Computed values

Q: What does LAK on r2SCAN geometries give for ZnSe (F-43m) with Ga on 3.12% of the Zn sites (6.9×10²⁰ cm⁻³) (periodic array of neutral dopants, at the undoped r2SCAN lattice, no spin-orbit coupling) (remark: not checked against measurements; its carriers are neither clearly free nor bound)?
A: The mean energy of the minority-spin Ga s level in the conduction band (above the valence band edge) is 2.99 eV, the bottom of the minority-spin Ga s level in the conduction band (above the valence band edge) is 2.88 eV, the top of the minority-spin Ga s level in the conduction band (above the valence band edge) is 3.05 eV, the filling of the minority-spin Ga s level in the conduction band is 0.0 % and the share on Ga of the minority-spin Ga s level in the conduction band is 36 %.